First-principles data

With r2SCAN molecular dynamics, we obtain for one impact of a neutral 6.8 eV Xe atom on clean Pt(111) surface (30° off-normal incidence, aimed along a line 1.38 Å from one top-layer Pt atom and 1.86 Å from another, substrate temperature 0 K) (remark: one trajectory, not a mean) a largest depth attained by Xe along the inward normal from the uppermost host atom (negative above it) of -1.84 angstrom, a closest-approach distance r_min of the projectile to any platinum atom of 2.14 angstrom and a largest kinetic energy acquired by a recoiling Pt atom of the target of 1.81 eV.